First-principles data

## Hf3Zr3C2N4 (P3m1), P substituting for C (next to 6 Zr), 1 in 6
r²SCAN results
energy of substitution: 1.23 eV

## La₅Ru₃Ga₂ (I2₁3, No. 199), substitutional Zn on the Ga site, site fraction 1/8
PBEsol results
energy of substitution: 0.62 eV

## SnAl₄O₇ (Pmn2₁, No. 31), substitutional Se on the O site (site 4 of 4), site fraction 1/28
vdW-DF-cx results
remark: doubtful: it includes the strain energy of another functional's geometry
energy of substitution: 5.17 eV

## Y4HfN5 (I4/m), P substituting for N (next to 2 Hf and 4 Y), 1 in 15
PBEsol results
energy of substitution: 2.30 eV

## La₈RuIrPt₂ (P2/m, No. 10), substitutional Ga on the Pt site, site fraction 1/8
HSE06 results
energy of substitution: 2.28 eV

## Bi₃Se₄ (R3̄m, No. 166), substitutional Ge on the Bi site (site 2 of 2), site fraction 1/12
LDA results
remark: doubtful: it includes the strain energy of another functional's geometry
energy of substitution: -0.07 eV

## PdAl (P213), Pt substituting for Pd, 1 in 16
PBEsol results
energy of substitution: -0.32 eV

## CuCNS (P6₃mc, No. 186), substitutional Fe on the Cu site, site fraction 1/8
r²SCAN results
energy of substitution: 0.62 eV

## Mg₂AuIn (P4/mmm, No. 123), substitutional Ca on the Mg site, site fraction 1/16
HSE06 results
energy of substitution: -0.34 eV

## SrGaSi (I4₁md, No. 109), substitutional Na on the Sr site, site fraction 1/10
r²SCAN results
energy of substitution: 1.68 eV

## GaAl3N2Sb2 (Cmm2), S substituting for Sb, 1 in 8
PET-MAD-S 1.6 (machine-learned potential) results
energy of substitution: -1.22 eV

## KSnF₃ (potassium trifluorostannate(II)) (P2₁/m, No. 11), substitutional Sr on the K site, site fraction 1/6
optB86b-vdW results
remark: doubtful: it includes the strain energy of another functional's geometry
energy of substitution: -1.19 eV

## Na₂ScSbSe₄ (P2/m, No. 10), substitutional Ge on the Sb site, site fraction 1/4
PET-OMat-S (machine-learned potential) results
energy of substitution: 0.26 eV

## RbNa₂TaSe₄ (I4̄2m, No. 121), substitutional As on the Se site, site fraction 1/16
r²SCAN results
remark: doubtful: it includes the strain energy of another functional's geometry
energy of substitution: 2.60 eV

## LiLuS₂ (R3̄m, No. 166), substitutional P on the S site, site fraction 1/14
PBEsol+D3 results
remark: doubtful: it includes the strain energy of another functional's geometry
energy of substitution: 3.48 eV

## cubic palladium diselenide, substitutional Sn on the Pd site, site fraction 1/8
r²SCAN results
energy of substitution: 0.74 eV

## VTe2H (R3m), Nb substituting for V, 1 in 13
HSE06+D3(BJ) results
remark: doubtful: it includes the strain energy of another functional's geometry
energy of substitution: -0.81 eV

## Hf3TiS5Se3 (Cm), P substituting for Se (next to 2 Hf and 1 Ti), 1 in 9
rVV10 results
remark: doubtful: it relaxed to a cell whose proportions differ from the given one's by over 8%
energy of substitution: 1.71 eV

## auricupride (AuCu₃), substitutional Pb on the Au site, site fraction 1/8
r2SCAN+rVV10 results
remark: doubtful: it includes the strain energy of another functional's geometry
energy of substitution: 1.29 eV

## BaAu₃Si (P2₁/m, No. 11), substitutional As on the Si site, site fraction 1/6
PET-OMAD-S (machine-learned potential) results
energy of substitution: 0.31 eV

## Y₂Ni₃ZnGe₄ (P4̄m2, No. 115), substitutional In on the Zn site, site fraction 1/4
PBEsol results
energy of substitution: 0.71 eV

## InSb-IV (Cmcm), Y substituting for In (site 1 of 2), 1 in 12
rMS-RPBEl results
remark: doubtful: it includes the strain energy of another functional's geometry
energy of substitution: -1.84 eV

## ordered Sr₀.₇₅Ca₀.₂₅O (Cmmm, No. 65), substitutional S on the O site (next to 2 Ca and 4 Sr), site fraction 1/16
MACE-MPA-0+D3(BJ) (machine-learned potential) results
energy of substitution: 2.47 eV

## L12 Pd3Sn (Pm-3m), Hf substituting for Pd, 1 in 24
PBEsol results
remark: doubtful
energy of substitution: -0.60 eV

## Ba₇Al₁₃ (P3̄m1, No. 164), substitutional Hg on the Al site (11-fold site), site fraction 1/26
r²SCAN results
energy of substitution: -0.15 eV

## MgSc₆SnN₈ (P4̄2m, No. 111), substitutional Bi on the Sn site, site fraction 1/4
r2SCAN+D3(BJ)-ATM results
remark: doubtful: it includes the strain energy of another functional's geometry
energy of substitution: 2.48 eV

## Ni4AgCu4Sn3 (Cm), Bi substituting for Sn (next to 2 Ag, 6 Cu and 4 Ni), 1 in 9
optPBE-vdW results
energy of substitution: 0.91 eV

## MgScNiCu (F4̄3m, No. 216), substitutional Zr on the Sc site, site fraction 1/8
r²SCAN results
energy of substitution: 0.05 eV

## La₃Pd₂Sn₄ (C2/m, No. 12), substitutional Sr on the La site (8-fold site), site fraction 1/12
MACE-MPA-0 (machine-learned potential) results
energy of substitution: 0.49 eV

## VNbO₄ (P2/c, No. 13), substitutional S on the O site (next to 2 Nb and 1 V), site fraction 1/16
HSE06 results
energy of substitution: 4.16 eV

## TiNb3B4 (Pmm2), Ga substituting for B (site 4 of 4), 1 in 16
PET-OMat-S (machine-learned potential) results
energy of substitution: 2.26 eV

## Cu₂HgSiSe₂Te₂ (C2, No. 5), substitutional S on the Te site, site fraction 1/8
PBEsol results
energy of substitution: -0.55 eV